Within r2SCAN meta-GGA, Tl2CaPb2Cu2O8 (space group I4/mmm) is found to have a V/N of 14.1 A^3/atom.

YbGaAl intermetallic (space group P6$_{3}$/mmc, #194) was studied in r2SCAN meta-GGA, where its V/N equals 20.4 A^3/atom.